Simulation summary

| Formula | Space group | Case | Functional | Magnetic moment [μB/atom] |
|---|---|---|---|---|
| Mg2NiBr6 (magnesium nickel bromide) | No. 12 | - | HSE03 | 0.22 |
| Hf5Fe4Al | P4/mmm | (101) surface, 12.2 Å film | r²SCAN | 0.42 |